Formula; Space group; Case; Theory; Remark; Result; measured
hexagonal HfZrN2; P-6m2, #187; V_Hf⁰ center, cell size N_atoms = 36; DFT (PBE); -; N(E) within ~0.4 eV of E_F 0.272 states/eV per atom; -
Al; Fm-3m; (001) surface, 8.0 Å film; optB88-vdW; -; surface energy per unit area 0.95 J m-2; Al (Fm-3m): mean surface energy = 0.98 J/m² (crystal-vapor)
WMoSi4; C2/m; (100) surface, 7.8 Å film; DFT (PBEsol); -; N(E) within ~0.2 eV of E_F 0.567 states/eV per atom; -
hexagonal Zr12Co2AlInSb2; P-6, #174; -; MACE-MPA-0 (machine-learned potential); -; "G_H 47.28 GPa; Hill-averaged Young's modulus 123.7 GPa; largest normal-mode wavenumber at the simulation cell's Brillouin-zone center 253.0 1/cm; mixing enthalpy with respect to P-62m Zr6CoAlSb and P-62m Zr6CoInSb 0.185 meV/atom"; -
BaSrMnSnO6; P3m1; -; SevenNet-l3i5 (machine-learned potential); -; largest normal-mode wavenumber at the simulation cell's Brillouin-zone center 617.4 1/cm; -
β-GaS; P63/mmc; sheet, 4 layers; DFT-LDA; -; m_e* 0.43 m_0; -
orthorhombic TiCoSi; Pnma, #62; (001) facet, 10.2 Å slab; DFT (PBE); doubtful: it includes the strain energy of another functional's geometry; surface energy per unit area 2.72 J m-2; -
hexagonal Fe3N; P6322, #182; V_Fe⁰ center, cell size N_atoms = 24; DFT (PBE); -; "average displacement of first-nearest-neighbor atoms away from the defect site 0.009 Å; displacement d_max of the most displaced host atom 0.104 Å"; -
Ba2SiGe3; Imm2; -; DFT (PBEsol); -; volume per atom 26.7 Å³/atom; -
Sr2Ge; Pnma; (010) surface, 10.2 Å film; DFT (PBEsol); -; "average nearest-neighbor distance 3.108 Å; slab thickness d between the centres of the outermost atoms 8.539 Å; shortest interatomic distance d_min 3.050 Å"; -
Au; -; (311) film, thickness ≈ 12 Å, Al substituted for the outermost Au; DFT (PBEsol); -; N(E) within ~0.2 eV of E_F 0.343 states/eV per atom; -
In3P2As; I-4m2; -; MACE-MPA-0 (machine-learned potential); -; "elastic tensor component C44 35.62 GPa; isotropic Poisson ratio (VRH) 0.320; Vickers hardness predicted by an empirical model 3.948 GPa; speed of sound (longitudinal, polycrystalline) 4.524 km/s; transverse elastic wave velocity in the polycrystal 2.328 km/s; Debye temperature from elastic constants 256.8 K"; -
Sc2Sn2O7; Fd-3m; neutral Sc vacancy, 44-atom cell; DFT (PBEsol); -; "average displacement of first-nearest-neighbor atoms away from the defect site 0.215 Å; displacement d_max of the most displaced host atom 0.347 Å"; -
PdNi; P-6m2; -; EAM (force field); -; "elastic tensor component C44 34.74 GPa; isotropic Poisson ratio (VRH) 0.363; speed of sound (longitudinal, polycrystalline) 4.541 km/s; transverse elastic wave velocity in the polycrystal 2.103 km/s; Debye temperature from elastic constants 297.9 K"; -
orthorhombic InGa2As3; Cmc21, #36; (010) facet, 7.1 Å slab; DFT (PBE); -; theoretical E_gap 1.09 eV; -
hexagonal WMoO4; P-6m2, #187; O_i⁰ center, 24-atom supercell, elemental reference states; DFT-LDA; doubtful: it includes the strain energy of another functional's geometry; formation energy 2.05 eV; -
hexagonal WNbS2Se2; P-6m2, #187; As_Se center, dopant: As, 25%; PBE+D3(BJ); -; N(E) within ~0.4 eV of E_F 0.405 states/eV per atom; -
AlB2-type YB2; P6/mmm, #191; (11-20) facet, 9.8 Å slab; r2SCAN meta-GGA; -; surface energy per unit area 2.13 J m-2; -
orthorhombic AuCuSn2; Imm2, #44; (010) facet, 5.3 Å slab; DFT (PBEsol); -; WF 4.43 eV; -
alumotantite (AlTaO4); -; -; r2SCAN meta-GGA; -; "theoretical maximum gap around the Fermi energy 3.902 eV; theoretical energy gap between occupied and unoccupied states 3.902 eV"; -
Li3Bi; P63/mmc; -; HSE06+D3(BJ); -; theoretical minimum direct energy gap 1.372 eV; -
Pt3Au; Pm-3m; (111) surface, 6.9 Å film; DFT (PBEsol); doubtful; N(E) within ~0.2 eV of E_F 1.396 states/eV per atom; -
NaSbSeTe; R3m; (11-20) surface, 6.3 Å film; DFT (PBEsol); -; EA 4.00 eV; -
D019 Fe3Ga; P63/mmc; (0001) surface, 8.2 Å film; DFT (PBE); -; magnetic moment 1.73 Bohr magnetons per atom; -